Randomly placed V vacancies in VSi2 [P6222] (12.2 per 100 lattice sites, or 37% of the V sites) was studied in PBEsol, where its minimum V–V nearest-neighbor distance equals 2.95 angstrom, its minimum interatomic distance r_min for V-Si pairs equals 2.38 angstrom and its minimum Si–Si nearest-neighbor distance equals 2.31 angstrom.